a free-standing (101) film of 4 cation layers cut from polar orthorhombic (Pca21) ZrO2, polar axis c, with 3 H2O taken up on each face and 1 × (H⁺ taken off on the positive face and H⁺ added on the negative face) per 37 Å² cell; r²SCAN+rVV10 (remark: not checked against measurements; the bare film is only metastable; sensitive to the arrangement of H); change in ionisation energy from the bare film (from the bulk band edge, mean of both faces) -0.60 eV